Computed values

When the initial uptake of tricarbonyl(1,3-cyclohexadiene)ruthenium after the inhibitor trimethoxy(propyl)silane (100 Pa; a layer with a one-molecule gap in each cell wherever it stays) on bare Ru(0001) versus methylated amorphous SiO₂ (SiOCH model) with 2.8 Si-CH₃ per nm² and 1.4 OH per nm² (10 Pa precursor partial pressure) is calculated with transition-state theory on r2SCAN+rVV10 (no better than guessing on published processes) (remark: this method missed its lab check on sticking probabilities; first steps on ideal surfaces, not a film's selectivity; one patch of a glass that a learned potential made; the limits are for a further step that takes 1 s or no time; the slab may have a lower form; this approach missed its lab check on selectivity; uptake on Ru(0001) may be too high), the lower bound on the base-10 logarithm of the uptake rate on Ru(0001) relative to SiOCH at 150 °C is 14.6, the lower bound on the base-10 logarithm of the uptake rate on Ru(0001) relative to SiOCH at 250 °C is 13.1, the lower bound on the base-10 logarithm of the uptake rate on Ru(0001) relative to SiOCH at 350 °C is 12.0, the upper limit of log10(R_Ru(0001)/R_SiOCH) for uptake at 150 °C is 15.6, the upper limit of log10(R_Ru(0001)/R_SiOCH) for uptake at 250 °C is 15.1 and the upper limit of log10(R_Ru(0001)/R_SiOCH) for uptake at 350 °C is 13.5.